First-principles data

* AsGa: r²SCAN highest mode slope 4.4 cm-1/GPa, highest mode Gruneisen parameter 1.21, least Gruneisen parameter of modes from 50 cm-1 1.21, bulk modulus 73 GPa [measured: bulk modulus = 77 GPa (zincblende)]
* AgCuF3 [#15]: r²SCAN and HSE06 highest polar longitudinal frequency 562 cm-1